Computed values

When gaseous TaF5(OMe2) (name: (dimethyl ether)pentafluorotantalum) is calculated with binary-encounter-Bethe (BEB) theory on Hartree-Fock orbitals with an ωB97M-V threshold (remark: not checked against measurements; Hartree-Fock's electronic state may differ from DFT's), the total EI cross section (12 eV) is 0.00342 Å², the total EI cross section (15 eV) is 0.199 Å², the total EI cross section (20 eV) is 1.55 Å², the total EI cross section (30 eV) is 6.04 Å², the total EI cross section (50 eV) is 11.0 Å² and the total EI cross section (70 eV) is 13.0 Å².

When gaseous BH2(SiH3) (name: (silyl)borane) is calculated with binary-encounter-Bethe (BEB) theory on Hartree-Fock orbitals with an ωB97M-V threshold (remark: not checked against measurements), the total EI cross section (12 eV) is 0.154 Å², the total EI cross section (15 eV) is 1.07 Å², the total EI cross section (20 eV) is 2.92 Å², the total EI cross section (30 eV) is 5.49 Å², the total EI cross section (50 eV) is 7.10 Å² and the total EI cross section (70 eV) is 7.19 Å².

When gaseous Sn(OMe)4 (name: tetramethoxotin) is calculated with binary-encounter-Bethe (BEB) theory on Hartree-Fock orbitals with an ωB97M-V threshold (remark: not checked against measurements), the total EI cross section (12 eV) is 0.497 Å², the total EI cross section (15 eV) is 1.99 Å², the total EI cross section (20 eV) is 5.70 Å², the total EI cross section (30 eV) is 12.2 Å², the total EI cross section (50 eV) is 18.3 Å² and the total EI cross section (70 eV) is 20.1 Å².

When gaseous NH2Cl (name: chloroamine) is calculated with binary-encounter-Bethe (BEB) theory on Hartree-Fock orbitals with an ωB97M-V threshold (remark: not checked against measurements), the total EI cross section (12 eV) is 0.190 Å², the total EI cross section (15 eV) is 0.787 Å², the total EI cross section (20 eV) is 2.02 Å², the total EI cross section (30 eV) is 3.85 Å², the total EI cross section (50 eV) is 5.43 Å² and the total EI cross section (70 eV) is 5.79 Å².

When gaseous GaH3(OH2) (name: aquatrihydridogallium) is calculated with binary-encounter-Bethe (BEB) theory on Hartree-Fock orbitals with an ωB97M-V threshold (remark: not checked against measurements), the total EI cross section (12 eV) is 0.508 Å², the total EI cross section (15 eV) is 1.41 Å², the total EI cross section (20 eV) is 2.84 Å², the total EI cross section (30 eV) is 4.82 Å², the total EI cross section (50 eV) is 6.40 Å² and the total EI cross section (70 eV) is 6.74 Å².

We ran binary-encounter-Bethe (BEB) theory on Hartree-Fock orbitals with an ωB97M-V threshold on gaseous FeBr2 (name: iron dibromide) (remark: not checked against measurements; Hartree-Fock's electronic state may differ from DFT's) and found that its total EI cross section (12 eV) is 0.449 Å², its total EI cross section (15 eV) is 2.43 Å², its total EI cross section (20 eV) is 5.27 Å², its total EI cross section (30 eV) is 8.55 Å², its total EI cross section (50 eV) is 10.8 Å² and its total EI cross section (70 eV) is 11.0 Å².

We ran binary-encounter-Bethe (BEB) theory on Hartree-Fock orbitals with an ωB97M-V threshold on gaseous PO(OH) (name: hydroxooxophosphorus) (remark: not checked against measurements) and found that its total EI cross section (12 eV) is 0.0691 Å², its total EI cross section (15 eV) is 0.429 Å², its total EI cross section (20 eV) is 1.45 Å², its total EI cross section (30 eV) is 3.28 Å², its total EI cross section (50 eV) is 5.01 Å² and its total EI cross section (70 eV) is 5.58 Å².

We ran binary-encounter-Bethe (BEB) theory on Hartree-Fock orbitals with an ωB97M-V threshold on gaseous AuCl(CO) (name: carbonylchlorogold) (remark: not checked against measurements; Hartree-Fock's electronic state may differ from DFT's) and found that its total EI cross section (12 eV) is 0.458 Å², its total EI cross section (15 eV) is 1.58 Å², its total EI cross section (20 eV) is 3.83 Å², its total EI cross section (30 eV) is 7.21 Å², its total EI cross section (50 eV) is 10.2 Å² and its total EI cross section (70 eV) is 10.9 Å².

We ran binary-encounter-Bethe (BEB) theory on Hartree-Fock orbitals with an ωB97M-V threshold on gaseous TiCl2Br2 (name: dibromodichlorotitanium) (remark: not checked against measurements; Hartree-Fock's electronic state may differ from DFT's) and found that its total EI cross section (12 eV) is 0.167 Å², its total EI cross section (15 eV) is 1.85 Å², its total EI cross section (20 eV) is 6.11 Å², its total EI cross section (30 eV) is 11.3 Å², its total EI cross section (50 eV) is 15.3 Å² and its total EI cross section (70 eV) is 15.9 Å².

When gaseous AlHBr2 (name: dibromohydridoaluminium) is calculated with binary-encounter-Bethe (BEB) theory on Hartree-Fock orbitals with an ωB97M-V threshold (remark: not checked against measurements), the total EI cross section (12 eV) is 0.234 Å², the total EI cross section (15 eV) is 2.04 Å², the total EI cross section (20 eV) is 5.09 Å², the total EI cross section (30 eV) is 8.58 Å², the total EI cross section (50 eV) is 10.8 Å² and the total EI cross section (70 eV) is 10.9 Å².

When gaseous IrF2(OH) (name: difluoro(hydroxo)iridium) is calculated with binary-encounter-Bethe (BEB) theory on Hartree-Fock orbitals with an ωB97M-V threshold (remark: not checked against measurements; Hartree-Fock's electronic state may differ from DFT's), the total EI cross section (12 eV) is 0.0635 Å², the total EI cross section (15 eV) is 0.391 Å², the total EI cross section (20 eV) is 1.54 Å², the total EI cross section (30 eV) is 4.12 Å², the total EI cross section (50 eV) is 6.71 Å² and the total EI cross section (70 eV) is 7.71 Å².

We ran binary-encounter-Bethe (BEB) theory on Hartree-Fock orbitals with an ωB97M-V threshold on gaseous TeO2 (name: tellurium dioxide) (remark: not checked against measurements) and found that its total EI cross section (12 eV) is 0.150 Å², its total EI cross section (15 eV) is 0.747 Å², its total EI cross section (20 eV) is 2.22 Å², its total EI cross section (30 eV) is 4.35 Å², its total EI cross section (50 eV) is 6.24 Å² and its total EI cross section (70 eV) is 6.78 Å².

When gaseous GeH2Me2 (name: dimethylgermane) is calculated with binary-encounter-Bethe (BEB) theory on Hartree-Fock orbitals with an ωB97M-V threshold (remark: not checked against measurements), the total EI cross section (12 eV) is 0.189 Å², the total EI cross section (15 eV) is 1.25 Å², the total EI cross section (20 eV) is 3.73 Å², the total EI cross section (30 eV) is 7.17 Å², the total EI cross section (50 eV) is 9.72 Å² and the total EI cross section (70 eV) is 10.1 Å².

We ran binary-encounter-Bethe (BEB) theory on Hartree-Fock orbitals with an ωB97M-V threshold on gaseous CrO2F (name: fluorodioxochromium) (remark: not checked against measurements; its ionization threshold is unsure; Hartree-Fock's electronic state may differ from DFT's) and found that its total EI cross section (12 eV) is 0.0101 Å², its total EI cross section (15 eV) is 0.103 Å², its total EI cross section (20 eV) is 0.801 Å², its total EI cross section (30 eV) is 2.61 Å², its total EI cross section (50 eV) is 4.58 Å² and its total EI cross section (70 eV) is 5.44 Å².

We ran binary-encounter-Bethe (BEB) theory on Hartree-Fock orbitals with an ωB97M-V threshold on gaseous SF2Cl (name: chlorodifluorosulfur) (remark: not checked against measurements) and found that its total EI cross section (12 eV) is 0.0999 Å², its total EI cross section (15 eV) is 0.681 Å², its total EI cross section (20 eV) is 1.97 Å², its total EI cross section (30 eV) is 4.33 Å², its total EI cross section (50 eV) is 6.69 Å² and its total EI cross section (70 eV) is 7.46 Å².

When gaseous Mg(OAc)2 (name: bis(acetato)magnesium) is calculated with binary-encounter-Bethe (BEB) theory on Hartree-Fock orbitals with an ωB97M-V threshold (remark: not checked against measurements), the total EI cross section (12 eV) is 0.0662 Å², the total EI cross section (15 eV) is 0.750 Å², the total EI cross section (20 eV) is 3.38 Å², the total EI cross section (30 eV) is 8.34 Å², the total EI cross section (50 eV) is 13.2 Å² and the total EI cross section (70 eV) is 14.8 Å².

When gaseous GaCl3(CO) (name: carbonyltrichlorogallium) is calculated with binary-encounter-Bethe (BEB) theory on Hartree-Fock orbitals with an ωB97M-V threshold (remark: not checked against measurements), the total EI cross section (12 eV) is 0.0442 Å², the total EI cross section (15 eV) is 1.30 Å², the total EI cross section (20 eV) is 4.39 Å², the total EI cross section (30 eV) is 8.86 Å², the total EI cross section (50 eV) is 12.7 Å² and the total EI cross section (70 eV) is 13.7 Å².

When gaseous P2 (name: diphosphorus) is calculated with binary-encounter-Bethe (BEB) theory on Hartree-Fock orbitals with an ωB97M-V threshold (remark: not checked against measurements), the total EI cross section (12 eV) is 0.741 Å², the total EI cross section (15 eV) is 2.21 Å², the total EI cross section (20 eV) is 4.15 Å², the total EI cross section (30 eV) is 6.31 Å², the total EI cross section (50 eV) is 7.45 Å² and the total EI cross section (70 eV) is 7.30 Å².

We ran binary-encounter-Bethe (BEB) theory on Hartree-Fock orbitals with an ωB97M-V threshold on gaseous CHF=CH (name: 2-fluorovinyl radical) (remark: not checked against measurements) and found that its total EI cross section (12 eV) is 0.0959 Å², its total EI cross section (15 eV) is 0.489 Å², its total EI cross section (20 eV) is 1.22 Å², its total EI cross section (30 eV) is 2.76 Å², its total EI cross section (50 eV) is 4.32 Å² and its total EI cross section (70 eV) is 4.84 Å².

When gaseous SiF3(OtBu) (name: (tert-butoxy)trifluorosilane) is calculated with binary-encounter-Bethe (BEB) theory on Hartree-Fock orbitals with an ωB97M-V threshold (remark: not checked against measurements), the total EI cross section (12 eV) is 0.0642 Å², the total EI cross section (15 eV) is 0.517 Å², the total EI cross section (20 eV) is 2.85 Å², the total EI cross section (30 eV) is 7.98 Å², the total EI cross section (50 eV) is 13.2 Å² and the total EI cross section (70 eV) is 15.0 Å².

We ran binary-encounter-Bethe (BEB) theory on Hartree-Fock orbitals with an ωB97M-V threshold on gaseous TiCl3(O2CH) (name: trichloro(formato)titanium) (remark: not checked against measurements; Hartree-Fock's electronic state may differ from DFT's) and found that its total EI cross section (12 eV) is 0.0643 Å², its total EI cross section (15 eV) is 1.09 Å², its total EI cross section (20 eV) is 4.51 Å², its total EI cross section (30 eV) is 9.54 Å², its total EI cross section (50 eV) is 14.1 Å² and its total EI cross section (70 eV) is 15.3 Å².

We ran binary-encounter-Bethe (BEB) theory on Hartree-Fock orbitals with an ωB97M-V threshold on gaseous GeOCl (name: chlorooxogermanium) (remark: not checked against measurements; its ionization threshold is unsure) and found that its total EI cross section (12 eV) is 0.209 Å², its total EI cross section (15 eV) is 0.934 Å², its total EI cross section (20 eV) is 2.60 Å², its total EI cross section (30 eV) is 4.92 Å², its total EI cross section (50 eV) is 6.79 Å² and its total EI cross section (70 eV) is 7.17 Å².

We ran binary-encounter-Bethe (BEB) theory on Hartree-Fock orbitals with an ωB97M-V threshold on gaseous BMe2(OCH2CF3) (name: dimethyl(2,2,2-trifluoroethoxy)borane) (remark: not checked against measurements) and found that its total EI cross section (12 eV) is 0.112 Å², its total EI cross section (15 eV) is 0.586 Å², its total EI cross section (20 eV) is 2.90 Å², its total EI cross section (30 eV) is 7.62 Å², its total EI cross section (50 eV) is 12.5 Å² and its total EI cross section (70 eV) is 14.2 Å².

We ran binary-encounter-Bethe (BEB) theory on Hartree-Fock orbitals with an ωB97M-V threshold on gaseous MeCH=NH (name: ethanimine) (remark: not checked against measurements) and found that its total EI cross section (12 eV) is 0.215 Å², its total EI cross section (15 eV) is 0.793 Å², its total EI cross section (20 eV) is 2.23 Å², its total EI cross section (30 eV) is 4.56 Å², its total EI cross section (50 eV) is 6.63 Å² and its total EI cross section (70 eV) is 7.14 Å².